{"formula": "Al2 Ni1 Si1", "sg": "Pnma", "xc": "r²SCAN", "interband ε2 at 0.5 eV": 80, "interband ε2 at 0.75 eV": 47, "interband ε2 at 1 eV": 39, "interband ε2 at 1.25 eV": 33, "interband ε2 at 1.5 eV": 28, "interband ε2 at 2 eV": 29}